DFT results

At the ωB97M-V//ωB97X-D3(BJ) level, gaseous WCl3F2 shows a 2S+1 (ground state) of 2. At the ωB97M-V//ωB97X-D3(BJ) level, gaseous Ru(OOH)F4 shows a 2S+1 (ground state) of 4. At the ωB97M-V//ωB97X-D3(BJ) level, gaseous Ir(CH3O)3F3 shows a 2S+1 (ground state) of 4. According to ωB97M-V//ωB97X-D3(BJ), gaseous NiH(dmap) (dmap: 1-dimethylamino-2-propoxide) has a 2S+1 (ground state) of 3.